Calculated properties

a 3-layer stack of α-In2Se3 (fourfold side down) in AbBcA CaAbC BcCaB stacking, sites lettered from the bottom, anions in capitals by rev-vdW-DF2 (remark: not checked against measurements) -> lattice constant (fixed at the lone layer's) 4.057 Å
metal-insulator-metal stack (amorphous Al2O3, TiN(001) electrodes), Ti atom (bonded to 1 H at 1.92 Å and 5 N at 2.04 to 2.16 Å; bonded to the added H; 1.9 Å into the electrode from the electrode's outer plane) at interstitial H (3.6 Å into the electrode from the electrode's outer plane) in a stack by r2SCAN ΔSCF (remark: atoms' shifts narrowly missed their lab check; one small model of the interface; the stack has a lower, rebuilt form) -> core-level Ti 2p3/2 binding energy (from the Fermi level, calibrated to one measured line) 454.90 eV, core-level Ti 2p binding-energy shift (relative to the mean line inside the electrode without the defect) -0.28 eV